First-principles data

| Compound | Space group | Case | Functional | Result |
|---|---|---|---|---|
| GaPO4 | I-4 | on the lattice of AlPO4 | PBE | mean nearest-neighbour distance 1.597 Å; ⟨d$_{NN}$⟩ (Ga site, 4-fold coordination) 1.846 Å |
| PdBi | P6$_3$/mmc | +2.4% [1$\bar{1}$00] uniaxial strain, lateral dimensions fixed | PBEsol | mean nearest-neighbour distance 2.832 Å; minimum distance from Pd to its nearest neighbors 2.808 Å; longest Pd–X distance (X = first-shell neighbor) 2.867 Å |
| BiSnSbSe$_4$ | - | two-dimensional structure | PBEsol | mean nearest-neighbour distance 2.870 Å; vertical height h between the lowest and highest atoms 10.40 Å; lattice parameter a 4.086 Å; first-shell ⟨d⟩ at the Se site 2.930 Å |
| Al$_{10}$WNb | P312 | (0001) plane strained biaxially by +1.5%, remaining dimensions unchanged | PBE | mean nearest-neighbour distance 2.786 Å; minimum distance from Nb to its nearest neighbors 2.821 Å; longest Nb–X distance (X = first-shell neighbor) 2.904 Å |
| Zn$_2$Cd$_3$S$_3$Se$_2$ | Cm | [001], [010] shear strain component = +2.25% | PBEsol | mean nearest-neighbour distance 2.407 Å; minimum distance from Se to its nearest neighbors 2.434 Å; longest Se–X distance (X = first-shell neighbor) 2.627 Å |
| AlScIn$_2$O$_6$ | P4/mmm | lattice parameters set to La$_2$ScAlO$_6$ values | PBEsol | mean nearest-neighbour distance 2.050 Å; ⟨d$_{NN}$⟩ (In site, 12-fold coordination) 2.759 Å |
| ZnPt2In3 | R3m | on the lattice of MgPt2In3 | PBE | mean nearest-neighbour distance 2.737 Å; ⟨d$_{NN}$⟩ (Zn site, 4-fold coordination) 2.773 Å |
| InGaTe2 | - | sheet | LDA | mean nearest-neighbour distance 2.641 Å; vertical height h between the lowest and highest atoms 5.226 Å; lattice parameter a 4.106 Å; ⟨d$_{NN}$⟩ (Te site, 3-fold coordination) 2.721 Å |
| SnTi$_2$CaO$_6$ | Fm$\bar{3}$m | lattice parameters set to PbTi$_2$SnO$_6$ values | PBEsol | mean nearest-neighbour distance 2.118 Å; ⟨d$_{NN}$⟩ (Ca site, 12-fold coordination) 2.766 Å |
| InGaPAs | P3m1 | +1% biaxial strain in the (11-20) plane, other dimensions held | PBEsol | mean nearest-neighbour distance 2.446 Å; minimum distance from As to its nearest neighbors 2.495 Å; longest As–X distance (X = first-shell neighbor) 2.658 Å |
| Ga$_2$In$_4$Sb$_3$As$_3$ | P$\bar{4}$m2 | +3% [110] uniaxial strain, lateral dimensions fixed | PBE | mean nearest-neighbour distance 2.698 Å; minimum distance from Sb to its nearest neighbors 2.719 Å; longest Sb–X distance (X = first-shell neighbor) 2.853 Å |
| SnIn$_2$Ni$_2$Sb | P$\bar{4}$m2 | lattice parameters set to Au$_2$In$_2$SnSb values | PBEsol | mean nearest-neighbour distance 2.843 Å; ⟨d$_{NN}$⟩ (Ni site, 8-fold coordination) 2.877 Å |